Computed values

We ran vdW-DF-cx on a two-dimensional (2D) nanosheet of WTaS4 and found that its work function is 5.93 eV.

When a two-dimensional (2D) nanosheet of HfTe2 is calculated with GGA-PBEsol, the work function is 4.75 eV.

We ran r²SCAN on a two-dimensional (2D) nanosheet of GeSc2Se2Te2 (+0.5% equibiaxial in-plane strain) (remark: doubtful) and found that its work function is 5.16 eV.

We ran revPBE on a two-dimensional (2D) nanosheet of ZrMoSe4 and found that its work function is 5.48 eV.

When a two-dimensional (2D) nanosheet of TaSnSe4 (uniaxial Δa/a0 = -1.5%, with a the shortest lattice vector) is calculated with GGA-PBE, the work function is 5.21 eV.

When a two-dimensional (2D) nanosheet of TiSe2 is calculated with r²SCAN, the work function is 5.43 eV.

We ran LDA on a sheet of Pd2SeTe (remark: doubtful) and found that its work function is 4.82 eV.

We ran GGA-PBE on a two-dimensional (2D) nanosheet of NbWSe4 (+1.5% equibiaxial in-plane strain) and found that its work function is 5.35 eV.